Crystal, Symmetry, Case, Functional, Result
LaRu2As2, No. 139, -, DFT (PBEsol), N(E) within ~0.2 eV of EF 0.502 states/eV per atom
Co2PtAl, No. 47, "(110) facet, 6.4 Å film", EAM (force field), surface energy 1.91 J m⁻²